Task: estimate the r2SCAN result for cleavage through a sheet of interstitial He in the (10-10) plane of AlN [P63mc] (wurtzite structure, 1.62 He per nm² or 1 per 4 primitive cells of the plane, neutral cell, cut between atomic planes 1.79 Å apart, with Al and N outermost on both sides) (remark: on a k-mesh that may miss the band edges).
Answer: computed band gap (at a rigid opening of 0.25 Å) 4.65 eV, computed band gap (at a rigid opening of 0.45 Å) 4.36 eV, computed band gap (at a rigid opening of 0.65 Å) 3.99 eV, computed band gap (at a rigid opening of 0.9 Å) 3.45 eV, computed band gap (at a rigid opening of 1.4 Å) 2.47 eV and computed band gap (at a rigid opening of 2.2 Å) 1.77 eV

Task: estimate the HSE06 (partly with r2SCAN force constants) + T-matrix and Boltzmann transport result for interstitial As in BN [F-43m] (charge +3, no free-carrier scattering, 1e20 defects/cm³) (remark: the same calculation in r2SCAN missed its lab check on dopants that give free carriers; the defect's scattering is probably a little low).
Answer: lattice thermal conductivity at 200 K 384 W/(m K), lattice thermal conductivity at 400 K 209 W/(m K) and lattice thermal conductivity at 600 K 186 W/(m K)

Q: What does r2SCAN give for an ordered substitutional alloy with Ga occupying 1/4 of the In sites in InP [F-43m] (P-43m In3GaP4 cell, zero net charge, [111] tensile loading, transverse and shear stresses relaxed)?
A: The strain energy (at 1% tensile strain) is 0.9 meV/atom, the strain energy (at 2.5% tensile strain) is 5.8 meV/atom, the strain energy (at 5% tensile strain) is 22.5 meV/atom, the strain energy (at 7.5% tensile strain) is 49.3 meV/atom, the strain energy (at 10% tensile strain) is 84.6 meV/atom and the strain energy (at 12.5% tensile strain) is 126.4 meV/atom.

Task: estimate the transition-state theory on optB88-vdW//r2SCAN+rVV10 result for the reaction C2H5O* + H* → EtOH at a full inhibitor layer of ethanol (bound by EtOH + OH* → C2H5O* + H2O; 5.4 per nm²) on amorphous Al2O3 with 7.2 OH per nm² (1.11 nm² cell) (remark: r2SCAN+rVV10 missed its lab check on layers' densities and losses; one patch of a glass that a learned potential made; the slab has a lower form).
Answer: Arrhenius activation energy of the forward reaction (250 °C) 0.18 eV, log10 of the rate constant of the forward reaction in s⁻¹ (250 °C) 11.1, log10 of the reverse rate constant in s⁻¹ (250 °C) 11.2, Arrhenius activation energy of desorption of the gaseous product (250 °C) 0.75 eV and log10 of the rate constant of desorption of the gaseous product in s⁻¹ (250 °C) 9.7

Q: What does r2SCAN give for an In atom (bonded to 4 O and 1 H; to 5 O without the defect; 1.77 Å from the defect) at an O vacancy holding two H (charge 0; as two H on metals; the missing O was bonded to 2 In and 2 Zn; nearest metals Zn at 1.8 Å, In at 2.2 Å, In at 2.4 Å, Zn at 3.0 Å and Ga at 3.4 Å) in amorphous mixed oxide of indium, gallium and zinc in the atomic proportions 1:1:2 (remark: such values missed their lab check, which had only other elements; a learned potential made the glass)?
A: The quadrupole coupling C_Q of ¹¹⁵In is 137 MHz and the field-gradient asymmetry η is 0.56.

Task: estimate the detailed balance with unit sticking on r2SCAN+rVV10//rev-vdW-DF2 result for Ti(CH3)2Cp2 adsorbed on Al-terminated Al3Ti(110) (remark: the same calculation in rev-vdW-DF2 missed its lab check on binding energies; some starts fell apart, so it may be short-lived).
Answer: log10 of the desorption rate constant in s⁻¹ (200 °C) 10.8, log10 of the desorption rate constant in s⁻¹ (300 °C) 11.8 and log10 of the desorption rate constant in s⁻¹ (400 °C) 12.6

Q: What does PBEsol give for cation-anion co-doped bulk AlN in the graphite-like hexagonal phase (sheets held planar, Be replacing 4.17% of cations and O replacing 4.17% of anions) (relaxed lattice parameters and positions (zero stress), one Al46Be2N46O2 SQS, no configurational averaging) (remark: not checked against measurements)?
A: The lattice constant a is 3.293 Å and the lattice constant c is 4.131 Å.

Task: estimate the r2SCAN-D4//ωB97X-D3(BJ) result for the gas-phase dissociative ionization e⁻ + MoO2Cl2(SMe2) → MoOCl2(SMe2)⁺ + O + 2 e⁻ (remark: not checked against measurements).
Answer: thermochemical threshold energy at 0 K 12.83 eV

Task: estimate the transition-state theory on r2SCAN-D4//PBE0-D3(BJ) result for the gas-phase reaction Zr(vinyl)Cl3 → ZrHCl3 + C2H2 (remark: not checked against measurements; the saddle lies below the separated products).
Answer: log10 of the high-pressure rate constant in s⁻¹ (200 °C) -6.7, log10 of the high-pressure rate constant in s⁻¹ (300 °C) -3.2 and log10 of the high-pressure rate constant in s⁻¹ (400 °C) -0.7

Q: What does B2GP-PLYP-D3(BJ)//ωB97X-D3(BJ) give for the gas-phase dissociative electron attachment e⁻ + HOI → IO + H⁻ (remark: not checked against measurements)?
A: The thermochemical threshold energy at 0 K is 3.64 eV.

Q: What does scalar-relativistic LDA give for an isolated pair of neutral Co and Sn atoms (lowest electronic state found, relative to the separate atoms) (remark: not checked against measurements)?
A: The interaction energy (0.7 Å apart) is 621.7 eV, the interaction energy (0.8 Å apart) is 378.5 eV, the interaction energy (0.9 Å apart) is 238.8 eV, the interaction energy (1 Å apart) is 151.6 eV, the interaction energy (1.1 Å apart) is 95.37 eV and the interaction energy (1.2 Å apart) is 59.09 eV.

Q: What does rev-vdW-DF2//r2SCAN+rVV10 give for SiH4 adsorbed on amorphous Si2N2O with 1.7 NH2, 3.4 OH and 3.4 NH per nm² (1.18 nm² cell) (remark: not checked against measurements; one patch of a glass that a learned potential made; the slab has a lower form)?
A: The molecular adsorption energy (negative if bound) is -0.25 eV.

Task: estimate the ωB97M-V//ωB97X-D3(BJ) result for gaseous SiH2F2 (name: difluorosilane) (remark: not checked against measurements; the ion is at best metastable).
Answer: anion vertical detachment energy 1.46 eV

Task: estimate the a collision-limit estimate on ωB97M-V//PBE0-D3(BJ) with Lindemann falloff result for the gas-phase reaction MoCp2Cl2 → MoCpCl2 + Cp (remark: not checked against measurements; unsure, as CCSD(T) disagrees; the products need a change of spin).
Answer: log10 of an upper bound on the rate constant in s⁻¹ (300 °C, in 100 Pa of N2) -0.6

Task: estimate the harmonic transition-state theory on optB88-vdW//rev-vdW-DF2 result for SiFCH3(ads) → CH3(ads) + SiF(ads) on δ-Ni2Si(100) with Ni termination, axes b < a < c (remark: the same calculation in rev-vdW-DF2 missed its lab check on barriers).
Answer: log10 of the forward rate constant in s⁻¹ (200 °C) 6.8, log10 of the forward rate constant in s⁻¹ (300 °C) 7.9, log10 of the forward rate constant in s⁻¹ (400 °C) 8.7 and log10 of the backward rate constant in s⁻¹ (300 °C, per site at unit coverages) 9.6

Task: estimate the r2SCAN result for palladium at the Σ13 (320)[001] symmetric tilt boundary of face-centered cubic Cu (0.69 nm² per solute atom) (remark: this method missed its lab check).
Answer: segregation energy from a substitutional site in bulk Cu (negative if bound) (most stable site) -0.39 eV

Task: estimate the ωB97M-V//ωB97X-D3(BJ) result for the gas-phase reaction Ti(N(CH3)2)4 + C6H5OH → Ti(OC6H5)(N(CH3)2)3 + HN(CH3)2 (second reactant: a molecular model of a phenolic hydroxyl; surface modeled: an oxidised carbon mask, or a resist).
Answer: Eckart tunneling factor at the highest transition state (100 °C) 1, Eckart tunneling factor at the highest transition state (200 °C) 1, Eckart tunneling factor at the highest transition state (300 °C) 1 and Eckart tunneling factor at the highest transition state (400 °C) 1

Q: What does LDA give for Ruddlesden-Popper Sr2TiO4 with 2 La for Sr and 2 Al for Ti in 4 formula units (lowest arrangement found, stress-free, space group Pmma, the ideal Ruddlesden-Popper cell's axes a ≤ b) (remark: the same calculation in PBEsol on the r2SCAN+rVV10 structure missed its lab check)?
A: The optical permittivity along a is 4.58, the optical permittivity along b is 4.58 and the optical permittivity along c is 4.58.

Q: What does RPBE//rev-vdW-DF2 give for CH2CH(CH2)O(a) → CH2CHO(a) + CH2(a) on the molybdenum (110) surface?
A: The activation barrier from the adsorbed reactant is 0.47 eV.

Q: What does RPBE//r2SCAN+rVV10 give for the etch step (*O)SiF3 + HF(g) → *OH + SiF4(g) (HF breaking the last Si-O back bond, with a neighbouring group of the surface as the proton's relay; once the site has reacted with 2 HF) on α-cristobalite SiO2(101) with 4.9 single silanols per nm² (1.63 nm² cell) (remark: r2SCAN+rVV10 missed its lab check on barriers)?
A: The activation barrier (from the adsorbed state) is 2.35 eV, the transition-state energy (relative to the separated reactants) is 1.92 eV and the reverse barrier (from the adsorbed products) is 2.28 eV.

Q: What does r2SCAN give for an O atom (bonded to 4 In; 3.06 Å from the defect) at interstitial H (charge +1; as a hydroxyl; nearest metals In at 2.5 Å, In at 2.6 Å, In at 2.7 Å, In at 2.8 Å and In at 3.0 Å) in In2O3 with an amorphous structure (remark: not checked against measurements; a learned potential made the glass; without the cell's charged background, about 0.2 eV higher per unit of positive charge; with the core hole its sign may differ)?
A: The initial-state O 1s binding-energy shift (relative to its element's mean in the defect-free film) is 0.05 eV and the initial-state O 1s binding-energy shift (relative to the same atom without the defect) is -0.03 eV.

Q: What does PBEsol on rescaled r2SCAN geometries (VASP) give for an interstitial copper atom at a (0001) fault with stacking sequence (4,1) in SiC [P6_3mc] (4H host, Zhdanov sequence running toward the Si-terminated surface, +1 charge state, energy zero at its ground-state bulk site on the polar SF's lower-energy side) (remark: not checked against measurements; uncertain by about 0.005 eV from the potential step across the fault)?
A: The site energy (1.0 Å from the fault's middle towards the anion face, beside 4 C) is 0.050 eV and the site energy (3.5 Å from the fault's middle towards the anion face, beside 4 C) is 0.005 eV.

Task: estimate the RPBE-D3//r2SCAN+rVV10 result for ZrCp(NMe2)3 adsorbed on bare monoclinic ZrO2(-111) (adsorbed as the whole molecule, 0.75 per square nanometre) (remark: not checked against measurements).
Answer: adsorption energy (negative if bound) -2.06 eV

Q: What does DD-RSH-CAM give for Ce on Mg's site in MgO [Fm-3m] (remark: not checked against measurements)?
A: The highest stable charge is 2 e and the lowest stable charge is 0.00 e.